Crystal  Symmetry  Case  Functional  Remark  Result
K3Y3AgMg4GaSe3S9  P3  P on S's site  the study of a defect (r2SCAN, against HSE06's band edges, with one trapped carrier's self-interaction removed)  -  defect's formation energy in mid-gap, under the growth that favours it 2.16 eV
InGaF6  R-3  -  r2SCAN+rVV10  -  magnetic moment 0.00 μB/atom
Rb2BaO2  P212121  F on O's site  a hydrogen-like model (on r2SCAN's band mass)  a hydrogen-like estimate  dopant donor level below the conduction-band bottom 0.04 eV; defect's deepest level, from the nearer band edge 0.04 eV
AlSi12C12NH  P-3m1  -  r2SCAN+rVV10  -  formation energy -0.39 eV/atom
Ga3RhO6  C2/m  -  DFT (r2SCAN)  -  volume 10.8 Å³/atom
(001)-oriented CsLiSe surface  P4/nmm  -  r2SCAN+rVV10  -  surface energy 0.18 J/m2
CoRuTe4  P21/c  hydrogen interstitial defect (H_i)  DFT (r2SCAN)  -  binding energy of one added H atom -0.62 eV; volume that one added H atom takes up 6.8 Å³; change of the cell's net moment with one H atom added 0.98 μB
Sr5O4Te  Cmmm  -  DFT (r2SCAN)  -  shear modulus 31 GPa; Young's modulus 81 GPa